* triclinic SbB2O2F5 (space group P-1): HSE06 calculated band gap 6.56 eV